Relaxed structures from a DFT study of Au on Si's site at the perfect screw dislocation in Si (Fd-3m)

They can include metastable forms and reference structures, such as a clean host or a free molecule. Learned potentials proposed many of the starting structures, and made any amorphous part.

The defect in the dipole's cell (AuSi575, charge +1), relaxed in r2SCAN:
576
Lattice="20.3435 -18.8596 1.9249 19.8426 18.8596 -1.9245 0 0 15.3992" pbc="T T T"
Si 28.894 9.825 -0.968
Si 13.282 8.968 -0.681
Si 26.659 9.089 -0.749
Si 24.442 5.956 -0.557
Si 13.278 6.612 -0.618
Si 24.411 13.009 -0.581
Si 17.765 5.877 -0.457
Si 19.983 6.683 -0.451
Si 19.974 9.039 -0.495
Si 15.502 9.773 -0.549
Si 22.196 9.841 -0.541
Si 15.5 12.132 -0.518
Si 22.189 12.2 -0.489
Si 17.719 12.932 -0.446
Si 17.795 3.524 -0.314
Si 17.698 15.288 -0.317
Si 19.91 16.101 -0.297
Si 19.846 18.454 -0.05
Si 15.739 0.367 -0.016
Si 22.369 0.425 -0.011
Si 39.055 0.385 0.005
Si 13.573 -0.449 0.057
Si 5.593 0.44 0.081
Si 28.803 0.574 0.112
Si 24.651 -3.495 0.422
Si 13.506 -2.807 0.367
Si 5.484 2.785 0.361
Si 34.531 3.477 0.369
Si 32.313 2.654 0.475
Si 11.32 -3.697 0.646
Si 26.859 -2.656 0.569
Si 7.716 3.509 0.614
Si 11.308 -6.016 0.717
Si 7.708 5.885 0.713
Si 30.031 6.697 0.823
Si 29.129 -9.008 0.949
Si 29.122 -6.629 0.884
Si 30.03 9.049 0.909
Si 9.056 -6.678 1.037
Si 9.92 9.023 0.986
Si 27.782 6.048 1.143
Si 9.921 6.656 1.061
Si 31.35 -5.891 1.196
Si 27.786 3.74 1.189
Si 12.157 9.765 1.199
Si 25.547 9.849 1.23
Si 31.337 -3.517 1.282
Si 25.544 12.214 1.295
Si 6.762 -2.664 1.377
Si 12.205 2.68 1.358
Si 14.409 5.846 1.353
Si 16.632 6.647 1.443
Si 23.329 6.7 1.397
Si 16.624 9.003 1.392
Si 23.321 9.06 1.367
Si 18.846 9.805 1.43
Si 14.373 12.915 1.395
Si 4.543 -3.487 1.496
Si 33.569 -2.796 1.53
Si 25.591 2.896 1.47
Si 14.426 3.488 1.499
Si 21.107 5.904 1.48
Si 18.836 12.161 1.473
Si 21.055 12.965 1.46
Si 10.287 -0.548 1.608
Si 18.921 2.737 1.644
Si 21.133 3.548 1.617
Si 21.027 15.32 1.6
Si 33.451 -0.452 1.795
Si 25.66 0.584 1.782
Si 2.193 0.414 1.904
Si 12.406 0.356 1.891
Si 19 0.388 1.919
Si 35.684 0.36 1.903
Si 16.79 -0.429 1.965
Si 23.487 -0.351 1.996
Si 6.675 -0.339 2.028
Si 19.155 -16.123 2.174
Si 21.367 -15.307 2.2
Si 21.31 -3.521 2.237
Si 16.835 -2.781 2.197
Si 21.345 -12.951 2.334
Si 19.096 -6.69 2.349
Si 14.622 -3.583 2.296
Si 23.537 -2.707 2.303
Si 35.649 2.704 2.25
Si 4.359 3.573 2.287
Si 16.884 -12.214 2.367
Si 23.564 -12.148 2.415
Si 16.877 -9.855 2.423
Si 19.1 -9.05 2.387
Si 14.634 -5.937 2.423
Si 21.318 -5.881 2.367
Si 14.661 -13.019 2.451
Si 23.562 -9.789 2.453
Si 25.779 -6.622 2.541
Si 10.154 -2.772 2.514
Si 31.168 3.488 2.513
Si 12.421 -9.078 2.616
Si 25.781 -8.982 2.597
Si 12.419 -6.732 2.629
Si 28.794 0.597 2.563
Si 27.989 -3.389 2.669
Si 8.813 2.868 2.66
Si 31.152 5.852 2.673
Si 27.99 -5.808 2.758
Si 8.71 0.562 2.935
Si 28.893 9.831 2.891
Si 7.934 -5.866 3.031
Si 28.916 2.867 3.021
Si 32.5 -6.743 3.116
Si 11.057 5.852 3.052
Si 26.667 6.714 3.138
Si 26.664 9.073 3.134
Si 7.945 -3.497 3.153
Si 30.232 -2.765 3.232
Si 11.06 3.485 3.19
Si 13.282 6.637 3.236
Si 13.274 8.999 3.172
Si 24.449 5.918 3.32
Si 15.501 9.782 3.301
Si 22.193 9.833 3.306
Si 15.493 12.139 3.33
Si 24.408 12.997 3.259
Si 34.703 -3.588 3.444
Si 24.468 3.553 3.44
Si 17.757 5.87 3.39
Si 19.977 6.676 3.395
Si 19.97 9.032 3.353
Si 22.187 12.192 3.358
Si 17.713 12.94 3.404
Si 36.917 -2.786 3.546
Si 3.393 -2.72 3.479
Si 15.566 2.699 3.481
Si 17.782 3.513 3.53
Si 17.689 15.297 3.535
Si 22.25 2.766 3.563
Si 19.901 16.106 3.558
Au 26.836 -0.383 3.717
Si 3.239 -0.379 3.818
Si 36.862 -0.432 3.773
Si 15.611 0.357 3.838
Si 22.314 0.418 3.849
Si 32.427 0.369 3.822
Si 39.073 0.382 3.828
Si 19.827 18.456 3.822
Si 13.384 -0.457 3.938
Si 20.119 -0.406 3.866
Si 5.405 0.435 3.899
Si 22.492 -16.095 4.099
Si 18.026 -15.347 4.131
Si 17.952 -3.57 4.136
Si 20.166 -2.757 4.123
Si 30.27 -0.536 4.086
Si 13.49 -2.801 4.214
Si 5.471 2.794 4.212
Si 34.51 3.487 4.233
Si 18.002 -12.99 4.272
Si 24.685 -12.932 4.342
Si 20.223 -12.184 4.268
Si 20.214 -9.827 4.314
Si 15.753 -6.725 4.335
Si 22.426 -6.668 4.321
Si 17.972 -5.924 4.266
Si 24.636 -3.512 4.304
Si 13.541 -12.24 4.422
Si 15.756 -9.082 4.364
Si 22.437 -9.026 4.364
Si 24.65 -5.875 4.435
Si 32.282 2.686 4.369
Si 26.908 -12.151 4.517
Si 13.537 -9.886 4.494
Si 26.906 -9.795 4.536
Si 11.258 -3.524 4.461
Si 7.657 3.684 4.501
Si 11.265 -5.898 4.554
Si 26.84 -2.705 4.585
Si 7.668 6.003 4.579
Si 29.135 -6.673 4.719
Si 30.013 6.637 4.669
Si 29.133 -9.038 4.781
Si 9.926 9.028 4.837
Si 30.014 9.004 4.753
Si 9.049 -6.666 4.898
Si 9.92 6.668 4.905
Si 31.391 -6.017 5.027
Si 27.8 5.848 5.004
Si 31.402 -3.698 5.093
Si 27.817 3.456 5.087
Si 12.156 9.777 5.075
Si 25.531 9.87 5.077
Si 25.53 12.225 5.148
Si 6.771 -2.697 5.197
Si 12.214 2.651 5.234
Si 14.408 5.833 5.199
Si 23.319 6.697 5.244
Si 16.624 9.001 5.239
Si 23.316 9.059 5.216
Si 4.55 -3.504 5.334
Si 25.614 2.645 5.313
Si 21.098 5.904 5.329
Si 16.63 6.642 5.292
Si 18.847 9.805 5.277
Si 18.84 12.162 5.318
Si 14.377 12.916 5.252
Si 21.061 12.969 5.306
Si 33.586 -2.811 5.373
Si 14.434 3.471 5.352
Si 21.037 15.326 5.444
Si 8.69 0.532 5.457
Si 18.908 2.735 5.488
Si 21.12 3.549 5.463
Si 33.613 -0.45 5.658
Si 6.571 -0.372 5.733
Si 25.625 0.251 5.733
Si 18.978 0.383 5.739
Si 35.792 0.361 5.743
Si 16.785 -0.435 5.765
Si 23.393 -0.425 5.81
Si 2.192 0.412 5.802
Si 12.303 0.326 5.883
Si 19.159 -16.128 6.017
Si 21.372 -15.318 6.045
Si 16.824 -2.786 6.036
Si 14.613 -3.594 6.141
Si 21.259 -3.559 6.089
Si 35.664 2.7 6.091
Si 4.355 3.57 6.143
Si 21.347 -12.963 6.182
Si 16.877 -12.216 6.221
Si 19.09 -9.061 6.24
Si 19.077 -6.707 6.203
Si 21.294 -5.909 6.222
Si 23.468 -2.762 6.164
Si 14.654 -13.016 6.314
Si 23.567 -12.163 6.265
Si 16.869 -9.86 6.276
Si 23.557 -9.808 6.303
Si 14.627 -5.95 6.264
Si 12.402 -9.095 6.438
Si 25.784 -9.034 6.444
Si 12.404 -6.736 6.43
Si 25.776 -6.675 6.393
Si 8.822 2.755 6.368
Si 31.115 3.479 6.417
Si 28.017 -3.568 6.513
Si 10.163 -2.881 6.507
Si 31.131 5.848 6.539
Si 28.006 -5.923 6.604
Si 30.327 -0.581 6.649
Si 28.888 9.807 6.731
Si 10.268 -0.576 6.787
Si 7.916 -5.862 6.889
Si 30.258 -2.888 6.941
Si 11.041 5.848 6.897
Si 26.657 6.702 6.929
Si 26.655 9.058 6.948
Si 32.498 -6.728 7.011
Si 7.915 -3.496 7.032
Si 11.03 3.479 7.013
Si 13.282 8.966 7.017
Si 28.909 2.741 7.053
Si 24.454 5.871 7.13
Si 13.279 6.61 7.081
Si 15.501 9.773 7.15
Si 24.41 13.009 7.118
Si 17.762 5.877 7.241
Si 19.981 6.682 7.247
Si 19.971 9.039 7.204
Si 22.195 9.84 7.155
Si 15.499 12.132 7.18
Si 22.187 12.2 7.21
Si 34.704 -3.589 7.297
Si 3.412 -2.721 7.32
Si 15.581 2.706 7.339
Si 24.47 3.49 7.251
Si 17.718 12.933 7.252
Si 36.914 -2.783 7.405
Si 22.24 2.744 7.396
Si 17.791 3.522 7.383
Si 17.698 15.289 7.38
Si 19.909 16.104 7.402
Si 32.372 0.322 7.544
Si 19.842 18.456 7.642
Si 3.369 -0.377 7.676
Si 20.057 -0.417 7.708
Si 36.854 -0.433 7.658
Si 15.737 0.365 7.679
Si 22.255 0.396 7.685
Si 39.049 0.385 7.694
Si 13.571 -0.45 7.755
Si 26.652 -0.427 7.765
Si 5.594 0.439 7.781
Si 22.485 -16.094 7.959
Si 18.034 -15.343 7.974
Si 17.929 -3.573 7.988
Si 20.138 -2.765 7.976
Si 28.76 0.523 7.981
Si 18.006 -12.989 8.119
Si 20.225 -12.186 8.114
Si 17.956 -5.928 8.117
Si 24.633 -3.528 8.138
Si 13.503 -2.81 8.065
Si 5.485 2.784 8.061
Si 34.521 3.469 8.074
Si 24.686 -12.935 8.202
Si 20.214 -9.831 8.163
Si 15.745 -9.086 8.215
Si 22.436 -9.031 8.212
Si 15.737 -6.729 8.188
Si 22.425 -6.677 8.169
Si 32.303 2.647 8.191
Si 13.52 -12.233 8.278
Si 13.518 -9.868 8.344
Si 24.648 -5.883 8.274
Si 11.317 -3.703 8.345
Si 26.86 -2.737 8.323
Si 7.717 3.506 8.315
Si 26.902 -12.139 8.417
Si 26.905 -9.79 8.417
Si 11.304 -6.023 8.416
Si 7.709 5.88 8.416
Si 30.013 6.67 8.529
Si 29.144 -9.056 8.645
Si 29.148 -6.698 8.584
Si 30.02 9.029 8.61
Si 9.052 -6.691 8.736
Si 9.926 9.008 8.695
Si 27.763 5.999 8.849
Si 9.925 6.646 8.766
Si 31.359 -5.909 8.893
Si 27.749 3.679 8.915
Si 12.16 9.758 8.9
Si 25.547 9.843 8.92
Si 31.357 -3.534 8.981
Si 25.544 12.21 8.989
Si 6.762 -2.664 9.077
Si 12.205 2.683 9.06
Si 14.409 5.846 9.053
Si 16.632 6.646 9.143
Si 23.333 6.676 9.072
Si 16.623 9.003 9.092
Si 23.324 9.043 9.05
Si 18.844 9.806 9.129
Si 14.378 12.912 9.095
Si 4.542 -3.487 9.196
Si 33.584 -2.803 9.227
Si 25.571 2.774 9.21
Si 14.427 3.488 9.201
Si 21.107 5.895 9.174
Si 18.834 12.162 9.172
Si 21.053 12.967 9.157
Si 10.291 -0.548 9.31
Si 18.916 2.732 9.34
Si 21.13 3.539 9.311
Si 21.025 15.322 9.299
Si 33.475 -0.457 9.485
Si 2.191 0.415 9.6
Si 12.411 0.358 9.593
Si 18.974 0.383 9.625
Si 25.487 0.423 9.57
Si 35.699 0.36 9.592
Si 16.773 -0.433 9.668
Si 23.328 -0.397 9.65
Si 6.675 -0.339 9.728
Si 19.152 -16.124 9.87
Si 21.365 -15.309 9.898
Si 21.269 -3.549 9.932
Si 16.825 -2.786 9.9
Si 35.656 2.704 9.949
Si 21.343 -12.955 10.034
Si 19.08 -6.706 10.049
Si 14.614 -3.589 9.998
Si 23.479 -2.737 9.992
Si 4.359 3.573 9.986
Si 16.877 -12.222 10.068
Si 23.562 -12.154 10.115
Si 16.869 -9.864 10.123
Si 19.091 -9.062 10.087
Si 14.627 -5.944 10.124
Si 21.298 -5.902 10.068
Si 14.654 -13.027 10.153
Si 23.56 -9.797 10.153
Si 25.785 -6.64 10.242
Si 10.156 -2.773 10.213
Si 31.156 3.486 10.232
Si 12.411 -9.09 10.316
Si 25.78 -8.994 10.297
Si 12.413 -6.741 10.329
Si 28.043 -3.519 10.34
Si 28.024 -5.883 10.44
Si 8.813 2.868 10.362
Si 31.153 5.851 10.378
Si 28.804 0.559 10.498
Si 8.711 0.561 10.636
Si 28.893 9.833 10.588
Si 7.933 -5.869 10.727
Si 32.508 -6.751 10.817
Si 28.911 2.868 10.75
Si 11.056 5.854 10.761
Si 26.66 6.725 10.828
Si 26.662 9.08 10.827
Si 7.946 -3.499 10.851
Si 30.257 -2.786 10.925
Si 11.06 3.486 10.895
Si 13.283 6.636 10.939
Si 13.275 8.999 10.877
Si 24.441 5.932 11.007
Si 19.972 9.03 11.049
Si 15.502 9.782 11.003
Si 22.195 9.829 10.992
Si 15.493 12.139 11.034
Si 22.187 12.189 11.049
Si 24.408 12.997 10.953
Si 34.711 -3.592 11.145
Si 24.451 3.579 11.124
Si 17.759 5.868 11.089
Si 19.981 6.672 11.092
Si 17.713 12.941 11.106
Si 36.923 -2.786 11.246
Si 3.391 -2.718 11.178
Si 15.57 2.699 11.183
Si 17.787 3.512 11.231
Si 17.688 15.297 11.238
Si 22.245 2.764 11.26
Si 19.901 16.106 11.26
Si 26.778 -0.35 11.414
Si 3.236 -0.378 11.516
Si 36.875 -0.432 11.468
Si 32.513 0.362 11.528
Si 39.081 0.384 11.525
Si 19.826 18.456 11.524
Si 13.388 -0.455 11.644
Si 20.096 -0.406 11.574
Si 5.403 0.436 11.598
Si 15.617 0.359 11.55
Si 22.279 0.417 11.553
Si 22.491 -16.095 11.797
Si 18.03 -15.345 11.829
Si 17.948 -3.571 11.839
Si 20.159 -2.756 11.826
Si 30.402 -0.557 11.793
Si 13.492 -2.8 11.918
Si 5.471 2.795 11.912
Si 34.526 3.493 11.934
Si 18.005 -12.989 11.971
Si 24.685 -12.934 12.042
Si 20.225 -12.181 11.968
Si 20.217 -9.824 12.014
Si 15.752 -6.725 12.036
Si 22.434 -6.662 12.016
Si 17.969 -5.925 11.967
Si 24.637 -3.493 11.972
Si 13.54 -12.239 12.123
Si 15.755 -9.082 12.064
Si 22.439 -9.021 12.062
Si 24.657 -5.855 12.119
Si 26.854 -2.667 12.101
Si 32.307 2.687 12.061
Si 26.907 -12.153 12.218
Si 13.537 -9.886 12.195
Si 26.908 -9.798 12.238
Si 11.259 -3.523 12.161
Si 7.656 3.685 12.201
Si 11.266 -5.897 12.253
Si 7.668 6.005 12.281
Si 29.145 -6.689 12.427
Si 30.024 6.665 12.367
Si 29.136 -9.047 12.489
Si 30.022 9.026 12.452
Si 9.05 -6.664 12.595
Si 9.916 6.677 12.614
Si 9.92 9.041 12.55
Si 31.399 -6.025 12.728
Si 27.806 5.909 12.703
Si 31.414 -3.707 12.798
Si 27.809 3.541 12.775
Si 12.155 9.779 12.78
Si 25.531 9.879 12.772
Si 25.53 12.231 12.845
Si 6.772 -2.697 12.895
Si 12.216 2.651 12.936
Si 14.41 5.834 12.901
Si 23.313 6.721 12.932
Si 16.627 9 12.94
Si 23.312 9.075 12.909
Si 4.55 -3.505 13.031
Si 25.586 2.8 13.043
Si 21.101 5.907 13.029
Si 16.633 6.641 12.992
Si 18.85 9.803 12.976
Si 18.842 12.161 13.018
Si 14.375 12.917 12.957
Si 21.064 12.964 13.004
Si 33.597 -2.811 13.075
Si 14.436 3.472 13.054
Si 21.038 15.323 13.144
Si 8.689 0.532 13.157
Si 18.916 2.737 13.193
Si 21.127 3.551 13.166
Si 25.677 0.457 13.322
Si 33.673 -0.451 13.365
Si 6.569 -0.373 13.431
Si 16.801 -0.431 13.481
Si 23.467 -0.371 13.472
Si 2.192 0.414 13.502
Si 19 0.388 13.463
Si 35.835 0.363 13.453
Si 12.303 0.327 13.586
Si 19.165 -16.125 13.716
Si 21.376 -15.315 13.745
Si 16.833 -2.781 13.743
Si 14.62 -3.588 13.844
Si 21.291 -3.529 13.783
Si 23.506 -2.712 13.839
Si 35.679 2.704 13.79
Si 4.356 3.574 13.843
Si 21.351 -12.958 13.882
Si 16.885 -12.208 13.92
Si 19.099 -9.048 13.939
Si 19.092 -6.692 13.901
Si 21.312 -5.885 13.917
Si 14.665 -13.01 14.012
Si 23.57 -12.155 13.964
Si 16.878 -9.851 13.975
Si 23.563 -9.799 14.001
Si 14.633 -5.943 13.965
Si 12.41 -9.082 14.137
Si 25.789 -9.015 14.139
Si 12.41 -6.725 14.13
Si 25.784 -6.652 14.082
Si 28.004 -3.491 14.144
Si 8.821 2.755 14.067
Si 31.142 3.505 14.096
Si 10.164 -2.88 14.206
Si 31.147 5.871 14.232
Si 28.004 -5.859 14.275
Si 30.393 -0.581 14.285
Si 10.267 -0.575 14.486
Si 7.917 -5.858 14.587
Si 30.255 -2.877 14.63
Si 11.04 5.849 14.597
Si 26.658 6.745 14.631
Si 32.495 -6.726 14.718
Si 7.915 -3.494 14.731
Si 28.927 2.81 14.703
Si 11.029 3.48 14.713
Si 24.452 3.611 14.945
Si 34.701 -3.589 15.005
Si 3.413 -2.722 15.019
Si 15.584 2.708 15.04
Si 36.912 -2.783 15.11
Si 22.258 2.772 15.108
Si 32.403 0.33 15.231
Si 26.687 -0.344 15.334
Si 3.368 -0.378 15.376
Si 20.138 -0.395 15.425
Si 36.864 -0.433 15.375
Si 22.486 -16.092 15.66
Si 18.044 -15.336 15.675
Si 17.957 -3.556 15.689
Si 20.175 -2.746 15.677
Si 18.014 -12.982 15.819
Si 20.232 -12.177 15.814
Si 17.972 -5.913 15.816
Si 24.687 -12.929 15.902
Si 20.223 -9.821 15.861
Si 15.757 -9.073 15.914
Si 22.443 -9.017 15.91
Si 15.751 -6.716 15.887
Si 22.438 -6.659 15.865
Si 13.534 -12.217 15.974
Si 13.529 -9.854 16.042
Si 24.66 -5.856 15.964
Si 26.902 -12.128 16.116
Si 26.903 -9.775 16.114
